Ta3B4 (Immm), at 600 K by DFT-r2SCAN (remark: metallic, and in good metals electrons carry most of the heat; by r2SCAN, their part is 76 W/(m K) at 300 K; the lattice part leaves out scattering by electrons, so may be too high) → κ<sub>ph</sub> 20 W m⁻¹ K⁻¹, isotopically pure κ<sub>ph</sub> 20 W m⁻¹ K⁻¹, κ<sub>lat</sub> (grain size 100 nm) 13 W m⁻¹ K⁻¹, lattice thermal diffusivity α<sub>L</sub> 5.5 mm²/s, C<sub>V</sub> 3.63 MJ/(m³ K), heat-capacity-weighted anharmonic linewidth-to-frequency ratio in percent 1.4
CuInSeS (Cc, no. 9), valence-band holes by r²SCAN with spin–orbit coupling (remark: The undoped crystal's own electrons and holes change the coefficient by 10 μV/K or more up to 10¹⁸ per cm³ at 300 K, up to 10¹⁹ at 600 K and up to 10²⁰ at 900 K, and the second set's often at heavier doping and lower temperature too. Those values, of which some even have their sign reversed, hang on the gap, and on giving electrons and holes the same relaxation time. r2SCAN usually makes a gap too narrow. HSE06 gives these bands a gap of 1.00 eV) → (PF/τ)_max (300 K) 17 ×10¹⁰ W/(m K² s), (PF/τ)_max (600 K) 44 ×10¹⁰ W/(m K² s), (PF/τ)_max (900 K) 66 ×10¹⁰ W/(m K² s)
InBF<sub>4</sub> (Pnma, no. 62), valence-band holes by r²SCAN with spin–orbit coupling (remark: The holes are so heavy that they may hop rather than move in bands, which the calculation assumes) → Seebeck coefficient at 900 K and a carrier concentration of 1e+18 cm⁻³ 896 uV/K, Seebeck coefficient at 900 K and a carrier concentration of 1e+19 cm⁻³ 697 uV/K, Seebeck coefficient at 900 K and a carrier concentration of 1e+20 cm⁻³ 499 uV/K, Seebeck coefficient at 900 K and a carrier concentration of 1e+21 cm⁻³ 299 uV/K
Ba2BiRuO6 (Fm-3m) by DFT-HSE06 → electronic dielectric constant 6.92, index of refraction 2.63, birefringence 0.000, electronic zero-frequency reflectivity R(0) 0.202, α<sub>e</sub> 24.2 Å³ per formula unit